* In₂Zn₂PtPdTi₂ (space group P4̄m2, No. 115): AM05 formation energy -0.40 eV/atom
* Cu2InGaS4 (space group I-4): WC formation energy -0.57 eV/atom
* Cr₆AlSi (chromium aluminum silicide) (space group P4/mmm, No. 123): PET-OMat-S (machine-learned potential) formation energy -0.07 eV/atom
* FrRbSe3S (space group Cm): hybrid DFT (HSE06) (remark: doubtful: it includes the strain energy of another functional's geometry) formation energy -0.55 eV/atom
* Nb₂Se₃ (niobium selenide) (space group P2₁/m, No. 11): DFT (PBEsol) formation energy -0.92 eV/atom
* Ta₄AlGe (tantalum aluminum germanide) (space group I422, No. 97): DFT (r2SCAN) formation energy -0.31 eV/atom
* ordered Na₀.₂₅Li₁.₇₅O (space group Imm2, No. 44): hybrid DFT (HSE06) formation energy -1.71 eV/atom
* VMoGe₄ (vanadium molybdenum germanide) (space group C2/m, No. 12): DFT (PBEsol) formation energy -0.24 eV/atom